First-principles data

When Mo7Ag [C2/m] is calculated with GGA-PBEsol, the formation energy from the elements is 0.2 eV atom⁻¹. When vanadium hafnium molybdenum oxide (V2HfMoO8) [Cmmm, #65] is calculated with SCAN (remark: doubtful: it includes the strain energy of another functional's geometry), the formation energy from the elements is -2.8 eV atom⁻¹. We ran MACE-MPA-0 (machine-learned potential) on lead tin iodide (Pb3SnI8) [P3m1, #156] (remark: doubtful: it includes the strain energy of another functional's geometry) and found that its formation energy from the elements is -0.8 eV atom⁻¹. We ran PET-OMAD-S (machine-learned potential) on CuAu-I ordered InGaAs2 [P-4m2] and found that its formation energy from the elements is -0.2 eV atom⁻¹. We ran GGA-PBE on Ru2GeSi [P2_1/m, #11] (remark: doubtful: it includes the strain energy of another functional's geometry) and found that its formation energy from the elements is -0.4 eV atom⁻¹. When Sc3Co2Ge2Si [Cmcm] is calculated with GGA-PBE, the formation energy from the elements is -0.7 eV atom⁻¹. We ran MACE-MPA-0 (machine-learned potential) on MnTiAsSb [P3m1, #156] and found that its formation energy from the elements is -0.4 eV atom⁻¹. When WMo3S8 [Imm2] is calculated with TPSS (remark: doubtful: it includes the strain energy of another functional's geometry), the formation energy from the elements is -0.8 eV atom⁻¹.